DFT results

1. Bi$_{10}$Te$_3$ (R-3m): r²SCAN+D4 bulk modulus 31 GPa
2. tetragonal O$_3$PbTi: r2SCAN meta-GGA bulk modulus 73 GPa; vs expt.: bulk modulus = 88 GPa (tetragonal perovskite, single crystal, Brillouin light scattering)
3. As$_3$Ni$_4$Rb (P4/mmm): r²SCAN+rVV10 bulk modulus 66 GPa
4. LaMnO$_6$Sb (Pna2$_1$): r2SCAN meta-GGA bulk modulus 176 GPa
5. N$_2$ScTi (I4$_1$/amd): r2SCAN meta-GGA bulk modulus 252 GPa
6. AsBiHg (R3m): r²SCAN+rVV10 bulk modulus 21 GPa
7. FeGe$_2$Zr$_2$ (C2/m): r2SCAN meta-GGA bulk modulus 137 GPa
8. Sr2CuO4 (I4/mmm): r2SCAN meta-GGA bulk modulus 121 GPa
9. Si$_4$Ti$_3$ (Cmcm): r2SCAN meta-GGA bulk modulus 142 GPa
10. Ca7Sn3N2 (Cmmm): r2SCAN meta-GGA bulk modulus 51 GPa
11. Ga$_5$La$_3$O$_{14}$Sn (P3): r2SCAN meta-GGA bulk modulus 137 GPa
12. TaV$_3$ (Fm-3m): r2SCAN meta-GGA bulk modulus 154 GPa
13. NbTe3 (P21/m): r²SCAN+rVV10 bulk modulus 41 GPa
14. GaNdTe$_2$ (P2$_1$/m): r²SCAN+rVV10 bulk modulus 54 GPa
15. Al$_2$GaN$_3$ (Cmc2$_1$): r2SCAN meta-GGA bulk modulus 206 GPa
16. Ba$_2$S$_4$Th (Pbam): r²SCAN+rVV10 bulk modulus 50 GPa
17. Hf$_6$NO$_2$ (P-31m): r2SCAN meta-GGA bulk modulus 188 GPa
18. Sc3AlN2 (Cmcm): r2SCAN meta-GGA bulk modulus 137 GPa
19. Mg2Ge3O8 (C2/m): r²SCAN+rVV10 bulk modulus 165 GPa
20. AuPd$_2$Zr$_2$ (Cmcm): r2SCAN meta-GGA bulk modulus 150 GPa
21. O$_4$SnV (I4$_1$md): r²SCAN+U bulk modulus 229 GPa
22. NaLiGa2Si4O12 (C2): r2SCAN meta-GGA bulk modulus 128 GPa
23. Ta8Os (R-3): r²SCAN+rVV10 bulk modulus 226 GPa
24. Ta3Mo (Fm-3m): r2SCAN meta-GGA bulk modulus 219 GPa